First-principles data

Gd4AuBi3 in Pm-3m, cubic / r²SCAN / E_form -0.92 eV atom⁻¹
Fe2OF3 in C2/m, monoclinic / r2SCAN+U / E_form -2.30 eV atom⁻¹
BaTeS in Cmcm / GGA-PBE / E_form -1.33 eV atom⁻¹
cobalt monoboride (CoB) in P213, cubic / r²SCAN / E_form -0.01 eV atom⁻¹
w-BN in P63mc / HSE / E_form -1.27 eV atom⁻¹ [measured: formation enthalpy -262 kJ/mol (w-BN (wurtzitic), 298 K, derived from measured w-BN to h-BN transformation enthalpy, differential scanning calorimetry)]
Ti2MoAl in Fm-3m, cubic / r²SCAN / E_form -0.35 eV atom⁻¹
MnOF2 in C2/c, monoclinic / r2SCAN+U / E_form -2.10 eV atom⁻¹
LiGa(CO3)2 in R-3, rhombohedral / r²SCAN / E_form -1.78 eV atom⁻¹